Simulation summary

crystal, system, functional, remark, ΔE vs. wurtzite (B4) [meV per formula unit]
layered h-AlN (constrained flat) doped with 4.17 cat.% Ca and with O on 4.17% of the anion sites, "σ = 0, single SQS configuration, Al₄₆Ca₂N₄₆O₂", r2SCAN meta-GGA, not checked against measurements, 221.9
rock salt Al0.67Sc0.33N with Zn on 6.25% of the cation sites and compensating vacancies on 2.08% of the N sites, "stress-free, one quasi-random Al29Sc16Zn3N47 cell", DFT-LDA, the same calculation in r2SCAN+rVV10 missed its lab check, 8.8
rock salt AlN with Mg on 25% of the cation sites and Ti on 25% of the cation sites, "stress-free, one quasi-random Al24Mg12Ti12N48 cell", r²SCAN+rVV10, this method missed its lab check, 7.0
zinc blende AlN doped with 8.33% B on the cation sites, "σ = 0, single SQS configuration, Al₄₄B₄N₄₈", r2SCAN meta-GGA, not checked against measurements, 45.6
"cubic rocksalt (B1) GaN with zinc and hafnium substituting 4.17% and 4.17% of the cations, respectively", "σ = 0, single SQS configuration, Ga₄₄Zn₂Hf₂N₄₈", HSE06 on r²SCAN+rVV10 geometries, the same calculation in r2SCAN+rVV10 missed its lab check, 857.9
zinc blende Al₀.₆₇Sc₀.₃₃N doped with 16.7% Y on the cation sites, "σ = 0, single SQS configuration, Al₂₄Sc₁₆Y₈N₄₈", HSE06 on r²SCAN+rVV10 geometries, not checked against measurements, 159.3
"Hf-substituted Al₀.₆₇Sc₀.₃₃N in the zinc blende structure, 6.25% of cation sites, charge-balanced by empty cation sites (2.08% of cation sites)", "σ = 0, single SQS configuration, Al₂₈Sc₁₆Hf₃N₄₈", r²SCAN+rVV10, not checked against measurements, 143.9
"Ga₀.₇₅Sc₀.₂₅N in the flat-layer P6_3/mmc-type hexagonal structure (planarity imposed), 2.08% of cation sites occupied by Y", "σ = 0, single SQS configuration, Ga₃₅Sc₁₂YN₄₈", r2SCAN meta-GGA, not checked against measurements, 268.4
zinc blende Al₀.₇₅Sc₀.₂₅N doped with 12.5% Y on the cation sites, "σ = 0, single SQS configuration, Al₃₀Sc₁₂Y₆N₄₈", DFT-LDA, not checked against measurements, 120.9
layered hexagonal (held flat) GaN with B on 8.33% of the cation sites, "stress-free, one quasi-random Ga44B4N48 cell", DFT (PBEsol), not checked against measurements, 423.1
"Al₀.₆₇Sc₀.₃₃N in the flat-layer P6_3/mmc-type hexagonal structure (planarity imposed), 4.17% of cation sites occupied by Y", "σ = 0, single SQS configuration, Al₃₀Sc₁₆Y₂N₄₈", DFT-LDA, not checked against measurements, 44.2
zinc blende AlN doped with 16.7% B on the cation sites, "σ = 0, single SQS configuration, Al₄₀B₈N₄₈", r2SCAN meta-GGA, not checked against measurements, 52.0